DFT results

Within r2SCAN+U, V$_{3}$BaO$_{8}$ (space group P-1) (at 600 K) is found to have a phononic part of the thermal conductivity of 1.6 W m⁻¹ K⁻¹, a k$_{L}$ (no isotope scattering) of 1.6 W m⁻¹ K⁻¹, a lattice thermal conductivity at a grain size of 100 nm of 1.5 W m⁻¹ K⁻¹, a lattice thermal diffusivity of 0.57 mm²/s, a ρc_v of 2.83 MJ/(m³ K) and a C$_{v}$-weighted anharmonic phonon linewidth as % of frequency of 6.9.
CdBeO2 (space group Pna21) was studied in r²SCAN (remark: signs depend on the cell's orientation), where its piezo coefficient d15 equals -12.4 pC/N, its piezo coefficient d24 equals -6.5 pC/N, its piezo coefficient d31 equals -1.3 pC/N, its piezo coefficient d32 equals -6.6 pC/N and its piezo coefficient d33 equals 7.6 pC/N.
BeSiAsP (space group I2$_{1}$2$_{1}$2$_{1}$) was studied in r²SCAN, where its average on-site force constant of Be equals 138 N/m, its average on-site force constant of Si equals 244 N/m, its average on-site force constant of As equals 210 N/m and its average on-site force constant of P equals 212 N/m.
barium selenate (space group P2$_{1}$/c) was studied in r²SCAN, where its phonon free energy at 50 K equals 66 meV/atom, its phonon free energy at 100 K equals 63 meV/atom, its phonon free energy at 200 K equals 48 meV/atom, its phonon free energy at 298 K equals 26 meV/atom, its phonon free energy at 600 K equals -77 meV/atom and its phonon free energy at 1000 K equals -269 meV/atom.
Within r2SCAN+U and HSE06, VS$_{3}$O$_{9}$ (space group Cc) is found to have an ion-clamped dielectric constant of 5.91, an ε$_{0}$ − ε$_{∞}$ of 6.92, a refr. index of 2.43, a double refraction of 1.714, a sub-bandgap reflectance of 0.174 and an electronic polarizability volume of 26.6 Å³ per formula unit.
Within r2SCAN+SOC, holes in SrLa2S2F4 (space group I4/mmm) is found to have a thermopower at 300 K for a doping level of 1e+18 cm⁻³ of 547 uV/K, a thermopower at 300 K for a doping level of 1e+19 cm⁻³ of 351 uV/K, a thermopower at 300 K for a doping level of 1e+20 cm⁻³ of 173 uV/K and a thermopower at 300 K for a doping level of 1e+21 cm⁻³ of 69 uV/K.
Within r²SCAN, neodymium zirconate (space group Fd-3m) is found to have a Fröhlich polaron constant α of conduction electrons of 2.52, a binding energy of the electron polaron of 181 meV, a polaron mass for electrons of 1.4 mₑ and a mean LO phonon frequency ω$_{LO}$ of 69 meV.
Within r²SCAN, BiSnSbO6 (space group P-31c) is found to have a ν of the strongest IR band of 395 1/cm, an intensity of the strongest IR band of 2334 km/mol, a sum of IR intensities of 8591 km/mol and a highest LO frequency of the IR-active modes of 671 1/cm.
ScYO$_{2}$Te (space group P2$_{1}$/m) was studied in r²SCAN, where its rms vibrational amplitude of yttrium along a single axis at T = 298 K equals 0.074 angstrom, its rms vibrational amplitude of scandium along a single axis at T = 298 K equals 0.079 angstrom, its rms vibrational amplitude of oxygen along a single axis at T = 298 K equals 0.081 angstrom and its rms vibrational amplitude of tellurium along a single axis at T = 298 K equals 0.091 angstrom.
MnFeSe2 (space group P-4m2) was studied in r2SCAN+rVV10, where its average on-site force constant of Mn equals 132 N/m, its average on-site force constant of Fe equals 117 N/m and its average on-site force constant of Se equals 122 N/m.
SnScF$_{7}$ (space group P2$_{1}$) was studied in r²SCAN, where its cell volume per atom equals 13 Å³/atom.
Within r2SCAN+rVV10, CsGdMnSe3 (space group Cmcm) is found to have a square root of the a-axis mean-square displacement of Mn at 298 K of 0.106 angstrom, an RMS atomic displacement (Mn, b axis, 298 K) of 0.134 angstrom, an rms displacement of Mn along c at 298 K of 0.102 angstrom, a square root of the a-axis mean-square displacement of Se at 298 K of 0.104 angstrom, an RMS atomic displacement (Se, b axis, 298 K) of 0.118 angstrom and an rms displacement of Se along c at 298 K of 0.106 angstrom.
Within r2SCAN+U, VTi$_{2}$O$_{6}$ (space group Pnnm) is found to have a rate of change of the top mode's frequency with pressure of 4.8 cm-1/GPa, a Grüneisen parameter of the highest-frequency mode of 0.90, a lowest mode gamma of vibrations at 50 cm-1 or higher of -0.09 and a bulk modulus of 153 GPa.
Mg3RhAu2In3 (space group P-62m) was studied in r²SCAN, where its superconducting transition temperature for μ* = 0.10 equals 0.00 K and its superconducting transition temperature for μ* = 0.16 equals 0.00 K.
ReO$_{3}$Cl (space group P2$_{1}$/c) was studied in r2SCAN+rVV10, where its rms vibrational amplitude of rhenium along a single axis at T = 0 K equals 0.041 angstrom, its rms vibrational amplitude of oxygen along a single axis at T = 0 K equals 0.072 angstrom and its rms vibrational amplitude of chlorine along a single axis at T = 0 K equals 0.065 angstrom.
Within HSE06+SOC, electron carriers in potassium tetrafluoroaurate (space group I4/mcm) is found to have a thermopower at 900 K for a doping level of 1e+18 cm⁻³ of -823 uV/K, a thermopower at 900 K for a doping level of 1e+19 cm⁻³ of -624 uV/K, a thermopower at 900 K for a doping level of 1e+20 cm⁻³ of -426 uV/K and a thermopower at 900 K for a doping level of 1e+21 cm⁻³ of -226 uV/K.
Within r2SCAN+rVV10, CsSbS$_{2}$ (space group P2$_{1}$/c) (remark: without LO-TO splitting) is found to have a maximum zone-center phonon frequency (no LO-TO splitting) of 373 1/cm.
Y$_{2}$Ca$_{3}$Si$_{3}$O$_{12}$ (space group Ia-3d) (at 300 K) was studied in r²SCAN, where its phonon frequency at 50% of cumulative κ$_{lat}$ (grain size 100 nm) equals 85 1/cm and its phonon frequency at 90% of cumulative κ$_{lat}$ (grain size 100 nm) equals 246 1/cm.
ScPtGe (space group Pnma) was studied in r²SCAN, where its ρ (I ∥ a) at 300 K equals 44 uOhm cm, its ρ (I ∥ b) at 300 K equals 22 uOhm cm and its ρ$_{c}$(300 K) equals 44 uOhm cm.
Within r²SCAN, TaInZn$_{2}$N$_{4}$ (space group Pmn2$_{1}$) (at 300 K) is found to have a phonon frequency at 50% of cumulative κ$_{lat}$ (grain size 100 nm) of 94 1/cm and a phonon frequency at 90% of cumulative κ$_{lat}$ (grain size 100 nm) of 169 1/cm.
Within r²SCAN, WSr$_{2}$O$_{5}$ (space group Pnma) (remark: has imaginary modes) is found to have a frequency of the most unstable phonon mode of -89 1/cm, a maximum phonon frequency of 874 1/cm and a highest longitudinal-optic mode frequency at the Brillouin zone centre of 874 1/cm.
Within r²SCAN, La2ScSbO7 (space group Imma) (at 600 K) is found to have a median free path of the heat carriers of 10 nm, a median group velocity v$_{g}$ of the heat carriers of 3.2 km/s and a median phonon lifetime (heat-carrying modes) of 2.6 ps.
Within r2SCAN+SOC, electron carriers in NiZrGe (space group Pnma) (remark: The undoped crystal's own electrons and holes change the coefficient by 10 μV/K or more up to 10²¹ per cm³ at 300 K, up to 10²¹ at 600 K and up to 10²¹ at 900 K, and the second set's often at heavier doping and lower temperature too. Those values hang on the overlap, and on giving electrons and holes the same relaxation time. HSE06 gives these bands no gap) is found to have a thermopower at 300 K for a doping level of 1e+18 cm⁻³ of -42 uV/K, a thermopower at 300 K for a doping level of 1e+19 cm⁻³ of -42 uV/K, a thermopower at 300 K for a doping level of 1e+20 cm⁻³ of -47 uV/K and a thermopower at 300 K for a doping level of 1e+21 cm⁻³ of -57 uV/K.
RhLaSr$_{3}$O$_{6}$ (space group R-3c) was studied in r²SCAN, where its E$_{f}$ equals -2.7 eV per atom.